Computed values

PBE0-D3(BJ)//ωB97X-D3(BJ) run on gas-phase dissociative ionization e⁻ + GaF3(NHMe2) → GaF2(NHMe2)⁺ + F + 2 e⁻ (remark: not checked against measurements) finished: thermodynamic threshold (T = 0 K) = 12.33 eV
r2SCAN+rVV10 in VASP run on SiMe3(NMe2) adsorbed on hydroxylated rutile SnO2(110), with 4.7 terminal OH and 4.7 bridging OH per nm², adsorbed as the whole molecule, 0.78 per square nanometre (remark: not checked against measurements; depends on the slab's thickness) finished: adsorbate binding energy Eb (more negative = stronger binding) = -0.80 eV
r2SCAN+rVV10 run on single Ca adatom on freestanding graphene with a six-atom vacancy where one complete ring is removed, as adsorbed, periodic sheet model with 66 atoms finished: φ on the metal-atom side = 4.84 eV
DD-PBE0 on r2SCAN geometries run on an extra Na atom in amorphous Al3O3N, charge +1, mean over cells (remark: not checked against measurements; a learned potential made the glass; a lower path may be missing) finished: barrier for 10 Å migration out of its deepest site = 2.85 eV
DD-PBE0 run on interstitial oxygen in amorphous indium zinc oxide (In:Zn = 1:2), at a site where it rests at charge 0 as a peroxide ion, with O bonded to In at 2.18 Å, In at 2.23 Å, In at 2.32 Å, and O bonded to Zn at 2.02 Å, Zn at 2.05 Å, Zn at 2.27 Å, Fermi level at the conduction band minimum, against ½O2 (remark: a learned potential made the glass; not checked against measurements, and a related check on crystals missed; one site in one model) finished: E^f (q = -2) = -0.98 eV
PBE0-D3(BJ)//ωB97X-D3(BJ) run on vapor-phase elimination of atomic O from ReO2(NH2) to give ReO(NH2) (remark: not checked against measurements) finished: BDE at 0 K = 7.09 eV
DFT-r2SCAN run on TaN (tantalum nitride) (space group #187), Ru incorporated on the Ta sublattice, chemical-potential range limited by precipitation of the pure elements or by vacancies forming spontaneously, without other compounds as competing phases (remark: not checked against measurements) finished: heat of solution of bulk ruthenium at the Ta-rich limit = 3.95 eV, heat of solution of bulk ruthenium at the N-rich limit = 1.29 eV
transition-state theory with Eckart tunneling on ωB97M-V//ωB97X-D3(BJ) run on gas-phase ligand exchange Rh(cod)Cp + AlH3 → RhH(cod) + AlH2Cp, cod: 1,5-cyclooctadiene (remark: not checked against measurements; in ωB97M-V at 300 °C it's limited by the products' separation, so only an upper bound; one step's saddle wasn't found in DFT) finished: log₁₀ reaction probability per collision (100 °C, high-pressure limit) = -15.2, log₁₀ reaction probability per collision (200 °C, high-pressure limit) = -11.5, log₁₀ reaction probability per collision (300 °C, high-pressure limit) = -9.1, log₁₀ reaction probability per collision (400 °C, high-pressure limit) = -7.4
LAK + Boltzmann transport with a constant mean free path run on NiAs-type PtSb, geometry optimized at the r²SCAN level (remark: not checked against measurements) finished: transverse orbital magnetoresistance Δρ/ρ at Bλ = 100 T nm (averaged over three axes) = 1.8 %, transverse orbital magnetoresistance Δρ/ρ at Bλ = 1000 T nm (averaged over three axes) = 39 %, relative resistivity change from orbital motion in a longitudinal magnetic field, averaged over three axes at Bℓ = 100 T nm = 0.57 %, relative resistivity change from orbital motion in a longitudinal magnetic field, averaged over three axes at Bℓ = 1000 T nm = 11 %
r2SCAN+rVV10 run on Al adatom defect in free-standing monolayer GaS (remark: not checked against measurements) finished: formation energy of the neutral defect relative to bulk fcc Al = 2.93 eV
CCSD(T)//ωB97X-D3(BJ) run on gaseous GaH(OMe)2, name: hydridodimethoxogallium (remark: not checked against measurements) finished: first vertical ionization energy = 10.17 eV, ionization energy (adiabatic, cation rearranged) = 8.92 eV, adiabatic electron affinity EA_ad = 0.34 eV, vertical detachment energy of the anion = 1.51 eV
RPBE//rev-vdW-DF2 run on Ir(CO)2(acac) adsorbed on the (111) facet of Ir, acac: acetylacetonate (remark: the same calculation in rev-vdW-DF2 missed its lab check) finished: adsorption energy ΔE_ads (exothermic negative) = -0.96 eV, ΔEf [Ir(s), CH4(g), H2O(g), H2(g) reference] = 9.41 eV
ωB97M-V//ωB97X-D3(BJ) run on gas-phase OH⁺ formation via e⁻ + TiF2(OH)2 → TiF2(OH) + OH⁺ + 2e⁻ (remark: not checked against measurements) finished: thermodynamic threshold (T = 0 K) = 17.37 eV
r2SCAN+rVV10 run on GaMe3 adsorbed on Si(100)-(2×1), with one F on each dimer atom, coverage 0.85 per nm², reacted: split into GaC2H6 (on Si) and CH3 (on Si), 1 Ga-C bond opened (remark: not checked against measurements; other products may be lower) finished: energy of reactive adsorption from the gas phase, negative for exothermic adsorption = -1.22 eV
r2SCAN+rVV10 run on hydroxylated α-Al2O3(0001) surface (15.3 bridging OH nm⁻²), reaction O-H* + (O)2AlEt* → (O)3Al* + C2H6 (later ligand exchange; following O-H* + AlEt3 → O-AlEt2* + C2H6 and then O-H* + O-AlEt2* → (O)2AlEt* + C2H6; the grafted Al is bonded to one Al, two O and one OH of the surface), cell cross-section 1.37 nm² parallel to the surface finished: zero-point energy difference between transition state and initial state = -0.10 eV, ΔE_ZPE of the reaction, with the products at infinite separation = -0.03 eV
LC-ωPBE-D3(BJ)/SMD//B3LYP-D4 run on the aqueous cleavage of the Ge-Sn bond of GeH3-SnH3 (a cluster model of GeSn) by F⁻, 3 further explicit waters, etchant at 1 mol/L, direct path with no adduct (remark: this method missed its lab check) finished: ΔG‡(25 °C, largest rise from reactants or any earlier minimum) = 155.5 kJ mol⁻¹, log10(k_Eyring/s⁻¹) per bond at 25 °C with 1 mol/L etchant = -14.5
DFT-HSE06 run on α-quartz silica (space group #154), Mg incorporated on the Si sublattice next to a missing O atom, charge -1, spin 1/2, about C1 symmetry, nucleus: O with 2 Si at 1.62 Å, 1.62 Å from the atom with the most spin finished: ¹⁷O A_iso = -81.8 MHz, ¹⁷O anisotropic HFCC A_aniso (A∥ = A_iso + 2A_aniso) = -6.70 MHz, e²qQ/h for ¹⁷O = -5.62 MHz, quadrupolar asymmetry parameter ηQ = 0.22, net unpaired spin inside the atomic Voronoi polyhedron = 0.049 electrons, local s-channel spin population (PAW-sphere projection) = 0.009 electrons
r2SCAN-D4//ωB97X-D3(BJ) run on the gas-phase dissociative electron attachment e⁻ + n-C3F7OCF=CF2 → CF2CFOCF2CF2⁻ + CF3, parent molecule: perfluoro(propyl vinyl ether) (remark: not checked against measurements) finished: thermodynamic threshold (T = 0 K) = 1.80 eV
r2SCAN+rVV10 run on pristine tungsten (110) substrate, F atom (bonded to 3 W of the surface) of reacted HF (split into F (on W) and H (on W)), coverage = 0.88/nm2 (remark: other products may be lower) finished: length of the shortest bond from fluorine to surface tungsten = 2.11 Å, longest adsorbate–surface F–W bond = 2.32 Å, vertical distance above the highest heavy atom of the adsorbate-free surface = 1.5 Å
RPBE//rev-vdW-DF2 run on reaction RuO(Cp)* → Ru(Cp)* + O* on Ru(0001) (remark: this method puts whole depositions too far uphill) finished: ΔE_rxn (species adsorbed separately) = -0.65 eV
r2SCAN+rVV10//rev-vdW-DF2 run on reaction Mo(N(CH3)2)N* + H* → MoN* + HN(CH3)2* on Mo/N-terminated β-Mo2N(001) (remark: the same calculation in rev-vdW-DF2 missed its lab check; the saddle is only one stage's, and another may be higher; DFT didn't follow the whole path) finished: activation barrier from reactants adsorbed at infinite separation = 1.78 eV
DFT-HSE06 run on CuAu-type InGaAs2, missing Ga atom, chemically ordered alloy, most stable configuration at every charge state (remark: not checked against measurements) finished: relaxation volume at charge -2, Fermi level at the top of the valence band = -11.9 Å³, defect relaxation volume in charge state -2 at EF = E_CBM = -45.2 Å³, formation energy shift per percent of tensile biaxial (001) strain, q = -2, at EF = EV = 78 meV/%, formation energy change per unit tensile strain under uniaxial stress along [100] (tetragonal axes), lowest value over orientations, q = -2, EF at the valence band maximum = 30 meV/%, maximum strain derivative of the defect formation energy over orientations, uniaxial tension along [100] of the tetragonal cell, charge state -2, Fermi level at the VBM = 46 meV/%
transition-state theory on r2SCAN+rVV10 run on non-crystalline SiOₓ of composition x = 1.5 (Si44O66 cell), reaction Si-Si + NH3 → Si-NH2 + H-Si of one molecule with one Si-Si bond, single site chosen for a low-energy TS: bond length 2.42 Å, Si under attack bound to 2 O and 2 Si, departing Si bound to 2 O and 2 Si with angles of 101°, 105° and 125° to that bond (remark: not checked against measurements; the glass is a bond-switching model; other bonds change too; the search may have missed a lower form; no tunnelling or back reaction) finished: log₁₀ of the pseudo-first-order rate constant per bond in s⁻¹, in equilibrium with gas at 1 bar and 400 °C = -8.9, log₁₀ of the pseudo-first-order rate constant per bond in s⁻¹, in equilibrium with gas at 1 bar and 900 °C = -3.0
ωB97M-V//r2SCAN+rVV10 run on SiHCl3 on Cl-terminated Si0.5Ge0.5(100)-(2×1), with one Cl per dimer atom, adsorbed as the whole molecule, 0.82 per square nanometre (remark: not checked against measurements; one random arrangement of the alloy) finished: adsorbate binding energy Eb (more negative = stronger binding) = -0.32 eV
PBEsol (partly with r2SCAN force constants) + T-matrix and Boltzmann transport run on ZnInGaO4 (indium gallium zinc oxide) (space group #160), As incorporated on the In sublattice, orientationally averaged, ordered configuration, 1×10²⁰ cm⁻³ defects in the +2 charge state, without scattering by free carriers (remark: the same calculation in r2SCAN missed its lab check on dopants that give free carriers; the defect's scattering is probably a little low; the real, disordered material conducts heat much less well; probably a little high, from the phonon mesh) finished: suppression of the phonon thermal conductivity at room temperature = 13 %, defect-induced thermal resistivity at room temperature = 6.7 m K/kW
DFT-r2SCAN run on amorphous indium gallium zinc oxide with an atomic ratio of In:Ga:Zn = 1:3:2, Ga atom (neighbours O at 1.88, 1.88, 1.95 and 2.02 Å; H at 1.71 Å; nearest metal In at 3.01 Å; 1.71 Å from the defect) at an O vacancy holding one H (charge +1; as H on metal; the missing O was bonded to 1 In and 2 Ga; nearest metals Ga at 1.8 Å, In at 2.1 Å, Ga at 2.8 Å, Ga at 3.2 Å and Ga at 3.2 Å) (remark: not checked against measurements; a learned potential made the glass; without the cell's charged background, about 0.2 eV higher per unit of positive charge; with the core hole its sign may differ) finished: initial-state ΔBE(Ga 1s) vs. the Ga mean in the defect-free film = 0.22 eV, initial-state Ga 1s core-level shift (CLS) from the same atom's binding energy in the pristine structure = 0.20 eV
CCSD(T)//PBE0-D3(BJ) run on the gas-phase reaction Fe(chd)(CO)3 → Fe(chd)(CO)2 + CO, chd: 1,3-cyclohexadiene (remark: a ground state's spin is unsure; a large T1 diagnostic) finished: BDE at 298 K = 184.5 kJ mol⁻¹
harmonic transition-state theory on optB88-vdW//rev-vdW-DF2 run on CF3C(O)2CHC(O)CF(O)O(a) → CF3C(O)2CHC(O)CFO(a) + O(a) on the Cu(111) facet (remark: the same calculation in rev-vdW-DF2 missed its lab check on barriers) finished: log10 k_fwd (s⁻¹) at 200 °C = 11.9, log10 k_fwd (s⁻¹) at 300 °C = 12.1, log10 k_fwd (s⁻¹) at 400 °C = 12.2, lg(k_rev/s⁻¹) at 300 °C, site-normalised, unit coverages = 5.6
optB88-vdW//r2SCAN+rVV10 run on Cu2O(100) with 5.6 bridging OH per nm² (a model of copper's native oxide), reaction O-H* + MoOF4 → O-MoOF3* + HF, 1.43 nm² cell (remark: r2SCAN+rVV10 missed its lab check on barriers; a lower path may exist; an electron probably moves on adsorption) finished: activation barrier from the adsorbed state = 0.77 eV
HSE06+rVV10 on r2SCAN+rVV10 geometries run on one Li atom on free-standing monolayer graphene with a V2 defect singly H-terminated at all 4 rim sites (remark: the same calculation in r2SCAN+rVV10 missed its lab check) finished: binding strength at the deepest site, measured from the isolated atom (positive if bound) = 1.45 eV, penetration transition-state energy vs. free atom = -0.72 eV, energy at the most stable site relative to an adatom on the pristine sheet = -0.13 eV, ETS for penetration vs. adatom on the pristine sheet = 0.60 eV
rev-vdW-DF2 run on Rh(111) with adsorbed RuO4 and no other surface species or termination layer, adsorbed as the whole molecule, 1.01 per square nanometre (remark: the same calculation in r2SCAN+rVV10 missed its lab check; partly dissociated, with a bond stretched by over 18%; at best metastable, as a reacted form is lower in r2SCAN+rVV10) finished: adsorbate binding energy Eb (more negative = stronger binding) = -2.86 eV
r2SCAN+rVV10 run on organosilicate glass (SiCOH) with CH2 as a quarter of its bridges (modelled as Si32C16O48H32), reaction Si-O + HF → Si-F + H-O of one molecule with one Si-O bond, at one 1.63 Å bond picked as typical, with the attacked Si bonded to 4 O, and the leaving O to 2 Si at an angle of 144° to the bond (remark: this method missed its lab check on reaction energies; the glass is a bond-switching model) finished: change in Gibbs free energy on reaction at 1 bar per gaseous species and 25 °C = 1.02 eV, change in Gibbs free energy on reaction at 1 bar per gaseous species and 400 °C = 1.59 eV, change in Gibbs free energy on reaction at 1 bar per gaseous species and 900 °C = 2.32 eV